AgCd2AlS4 (I-42m) by Boltzmann equation in r²SCAN => off-diagonal share of κ_lat at 300 K with the r2SCAN meta-GGA 4.03 %, r2SCAN Boltzmann-transport lattice thermal conductivity anisotropy (highest/lowest direction) at 300 K 1.08, lowest principal lattice thermal conductivity at 300 K from the phonon Boltzmann equation with r2SCAN force constants 2.11 W/mK, mean relative phonon linewidth at 300 K (r2SCAN) 2.5 %, κl,avg (300 K, phonon BTE, r2SCAN) 2.23 W/mK
rock salt strontium oxide by Boltzmann equation in r²SCAN => off-diagonal share of κ_lat at 300 K with the r2SCAN meta-GGA 0.82 %, r2SCAN Boltzmann-transport lattice thermal conductivity anisotropy (highest/lowest direction) at 300 K 1.00, lowest principal lattice thermal conductivity at 300 K from the phonon Boltzmann equation with r2SCAN force constants 13.47 W/mK, mean relative phonon linewidth at 300 K (r2SCAN) 2.9 %, κl,avg (300 K, phonon BTE, r2SCAN) 13.47 W/mK [experiment: thermal conductivity 0.12 W/(cm K) (rocksalt, 298 K)]
wurtz-kesterite Ag2ZnSiS4 by Boltzmann equation in r²SCAN => off-diagonal share of κ_lat at 300 K with the r2SCAN meta-GGA 20.97 %, r2SCAN Boltzmann-transport lattice thermal conductivity anisotropy (highest/lowest direction) at 300 K 1.10, lowest principal lattice thermal conductivity at 300 K from the phonon Boltzmann equation with r2SCAN force constants 0.59 W/mK, mean relative phonon linewidth at 300 K (r2SCAN) 4.2 %, κl,avg (300 K, phonon BTE, r2SCAN) 0.61 W/mK
rhombohedral lithium niobate (R3c) by Boltzmann equation in r²SCAN => off-diagonal share of κ_lat at 300 K with the r2SCAN meta-GGA 10.13 %, r2SCAN Boltzmann-transport lattice thermal conductivity anisotropy (highest/lowest direction) at 300 K 1.34, lowest principal lattice thermal conductivity at 300 K from the phonon Boltzmann equation with r2SCAN force constants 4.12 W/mK, mean relative phonon linewidth at 300 K (r2SCAN) 3.0 %, κl,avg (300 K, phonon BTE, r2SCAN) 4.59 W/mK [experiment: thermal conductivity 4.2 W/(m K) (300 K, may be up to 25% too high)]
kesterite Ag2ZnGeS4 (I-4) by Boltzmann equation in r²SCAN => off-diagonal share of κ_lat at 300 K with the r2SCAN meta-GGA 16.1 %, r2SCAN Boltzmann-transport lattice thermal conductivity anisotropy (highest/lowest direction) at 300 K 1.22, lowest principal lattice thermal conductivity at 300 K from the phonon Boltzmann equation with r2SCAN force constants 0.66 W/mK, mean relative phonon linewidth at 300 K (r2SCAN) 4.2 %, κl,avg (300 K, phonon BTE, r2SCAN) 0.76 W/mK